Computed values

bare Ru(0001) surface, Cr atom (bonded to 6 C, and to 3 Ru of the surface) of intact adsorbed Cr(CO)6, coverage 0.99 per nm² / r²SCAN+rVV10 (remark: at best metastable, as a reacted form is lower) / min. Cr-C bond distance: 1.89 Å / largest bond length d(Cr–C): 1.98 Å / interatomic distance of the Cr-Ru bond (adsorbate to substrate): 2.77 Å / height along the surface normal, measured from the adsorbate-free slab's topmost heavy atom: 2.4 Å